When Ba2HfSi2O8 (No. 100) is calculated with r2SCAN meta-GGA, the theoretical smallest direct band-gap energy E_g,dir is 5.10 eV.
We ran HSE06 hybrid DFT on ZnAs2 (No. 98) and found that its theoretical smallest direct band-gap energy E_g,dir is 1.49 eV. As measured, ZnAs2 (P21/c) has a band gap of 0.9 eV (298 K).
We ran r2SCAN meta-GGA on KMnTe2 (No. 119) and found that its current spin polarization is 100 %, its minimum directional plasma frequency is 1.74 eV, its maximum plasma frequency over all directions is 2.66 eV, its resistivity–MFP product is 39.4 10⁻¹⁶ Ω m², its ρ_0λ along the optimal transport axis is 32.0 10⁻¹⁶ Ω m² and its ρ_0λ along the worst transport axis is 73.3 10⁻¹⁶ Ω m².
When Tl2PbP4O12 (I-4) is calculated with r2SCAN meta-GGA, the magnetic moment per atom is 0.00 Bohr magnetons per atom.
When Rb2HfCl6 (No. 164) is calculated with HSE06 hybrid DFT, the theoretical E_gap is 5.40 eV.
We ran strained cells' levels (r2SCAN, without spin-orbit coupling) on Rb2PtS2 (No. 71) (temperature: 300, bands: hse06, carriers: holes, doping: 19) and found that its deformation potential constant for holes is 1.5 eV.
When Li12BaGe4 (No. 204) is calculated with r2SCAN meta-GGA, the volume is 26.0 Å3/atom.
When PrH3 (I4/mmm) is calculated with scattering in proportion to the density of states in r2SCAN with spin-orbit coupling, the undoped Seebeck coefficient at 600 K (scattering rate proportional to the DOS) is -135 μV K⁻¹, the S (n-type, 10²⁰ cm⁻³, 600 K, τ ∝ 1/DOS) is -149 μV K⁻¹ and the Seebeck coefficient at 600 K and a hole concentration of 10²⁰ cm⁻³ (scattering rate proportional to the DOS) is 203 μV K⁻¹.
We ran r2SCAN, for the best-conducting or the mean polarisation on NaHg2 (P6/mmm) and found that its first plasmon energy E_p (best-conducting or mean polarisation) is 2.50 eV.
We ran r2SCAN+rVV10 on Rb2ZnTe4 (No. 63) and found that its volumetric mass density is 4.95 g/cm³ and its atomization energy per atom is 2.62 eV atom⁻¹.
We ran r2SCAN+rVV10 on TaO2(ClO2) (No. 12) and found that its lowest optical phonon frequency is -33 cm-1 and its maximum zone-center phonon frequency with LO-TO splitting is 998 cm-1.
We ran r2SCAN meta-GGA on HgCd(CO3)2 (P2) and found that its magnetic moment per atom is 0.00 Bohr magnetons per atom.